DFT results

With r²SCAN, we obtain for a Sn-on-Al substitution in WAl<sub>12</sub> in Im-3 (1 in 24) (remark: doubtful) a substitution energy of 0.6 eV.
With HSE, we obtain for a Cd-on-Bi substitution in Pd<sub>9</sub>Al<sub>2</sub>Bi in P4/mmm (1 in 4) a substitution energy of -0.5 eV.
With HSE, we obtain for P substituting for Se in PbSe2 in I4/mcm (1 in 16) (remark: doubtful) a substitution energy of 1.2 eV.
With r2SCAN+SOC, we obtain for an Y-on-Hf substitution (site 2 of 3) in Hf<sub>3</sub>TaAl<sub>2</sub>C<sub>2</sub> in P3m1 (1 in 12) (remark: doubtful: it includes the strain energy of another functional's geometry) a substitution energy of 1.4 eV.